DFT results

GGA-PBEsol run on AuRhO2 in P6_3/mmc finished: lowest optical phonon frequency at Γ (imaginary shown as negative) = 45.70 1/cm
rVV10 run on H2SeCl in P1, at 8 GPa (remark: without LO-TO splitting) finished: maximum zone-center phonon frequency (no LO-TO splitting) = 2213 1/cm
PET-MAD-S 1.6 (machine-learned potential) run on TlCu3O2 in P2 finished: volume per atom = 16 Å3/atom
HSE06 run on Ag8BC3 in Pm-3m (remark: doubtful: it includes the strain energy of another functional's geometry) finished: Ag2B–Ag2C mixing energy (Fm-3m endmembers as reference) = -3.735 meV atom⁻¹
GGA-PBEsol run on ScMoCr4 in F-43m finished: lowest optical phonon frequency at Γ (imaginary shown as negative) = 188.2 1/cm
r²SCAN run on La2CrMoO8 in C2 (remark: doubtful) finished: m_h* (harmonic average over directions) = 4.677 mₑ, arithmetic mean of the Voigt and Reuss shear moduli = 34.26 GPa, VRH Young's modulus = 94.43 GPa, frequency of the highest optical mode at Γ in the computed cell = 891.6 1/cm, maximum atom-resolved spin moment = 1.613 μB, Poisson's ratio (Voigt–Reuss–Hill average) = 0.378
MACE-MPA-0 (machine-learned potential) run on Cd4Zn3S6Se in R3m (remark: without LO-TO splitting) finished: maximum zone-center phonon frequency (no LO-TO splitting) = 307 1/cm
HSE06 run on FrK3F4 in Cmmm finished: calculated minimum direct band gap = 7.150 eV
MACE-MPA-0+D3(BJ) (machine-learned potential) run on MgAcGeBr in R-3m, at 1 GPa (remark: without LO-TO splitting) finished: maximum zone-center phonon frequency (no LO-TO splitting) = 265 1/cm
r²SCAN run on Pb2SnSTe2 in P3m1, (0001) biaxial strain, ε = +0.8% finished: out-of-plane strain ε_⊥ for the (0001) orientation = -0.963 %
GFN1-xTB (tight binding) run on Ti5HfN6 in P-3m1 finished: volume per atom = 9 Å3/atom
GGA-PBEsol run on Ge2SnS2Te in P3m1 finished: lowest optical phonon frequency at Γ (imaginary shown as negative) = 44.74 1/cm